Q: What does PBEsol on HSE06 geometries give for the Li(Ga)-Hf(Ga) associate in beta-gallium oxide (C2/m, no. 12) (charge +1, spin 1, on the Ga site with 4 O at a mean 1.84 Å and the Ga site with 6 O at a mean 2.00 Å, about C1 symmetry)?
A: The total net spin on gallium atoms is -0.03 electrons, the total net spin on hafnium atoms is 0.00 electrons, the total net spin on lithium atoms is -0.01 electrons and the total net spin on oxygen atoms is 2.04 electrons.